Simulation summary

1. InSc₃Ca₂O₈ [Cm]: r²SCAN+rVV10 (remark: doubtful: it includes the strain energy of another functional's geometry) CaSc₂O₄–CaIn₂O₄ mixing energy (Cmcm endmembers as reference) 8.593 meV per atom
2. CaScInO4 [Cmc21]: r²SCAN+rVV10 (remark: doubtful: it includes the strain energy of another functional's geometry) CaSc₂O₄–CaIn₂O₄ mixing energy (Cmcm endmembers as reference) 15.51 meV per atom